{"compound": "free-standing (110) slab of monoclinic (P21/c) Hf0.5Zr0.5O2 with 8 cation layers", "system": "Hf and Zr in alternate planes, in-plane lattice relaxed, with areas as cut, bare", "method": "r²SCAN+rVV10", "remark": "this method missed its lab check", "interlayer relaxation between cation layers 1 and 2 relative to the bulk (numbered from the surface, averaged over both faces) [%]": -17.5, "interlayer relaxation between cation layers 2 and 3 relative to the bulk (numbered from the surface, averaged over both faces) [%]": 7.3, "interlayer relaxation between cation layers 3 and 4 relative to the bulk (numbered from the surface, averaged over both faces) [%]": -5.2, "interlayer relaxation between cation layers 4 and 5 relative to the bulk (numbered from the surface, averaged over both faces) [%]": 3.0}
{"compound": "freestanding (101)-oriented HfO2 thin film 4 cation layers thick, cut from the ferroelectric orthorhombic Pca2_1 phase", "system": "polar axis c, bare", "method": "r²SCAN+rVV10", "remark": "this method missed its lab check", "Δd_1,2/d_bulk (cation layers counted from the positive-polarization face) [%]": -27.0, "Δd_2,3/d_bulk (cation layers counted from the positive-polarization face) [%]": 16.8, "Δd_3,4/d_bulk (cation layers counted from the positive-polarization face) [%]": -15.6}
{"compound": "a free-standing (101) film of 3 cation layers cut from tetragonal (P42/nmc) ZrO2", "system": "indexed on a 3.6 × 3.6 × 5.2 Å cell, with 4 × (O replaced by 2 F) on each face per 45 Å² cell", "method": "r²SCAN+rVV10", "remark": "not checked against measurements; it may have no barrier to the lower form; only metastable", "interlayer relaxation between cation layers 1 and 2 relative to the bulk (numbered from the surface, averaged over both faces) [%]": 0.7}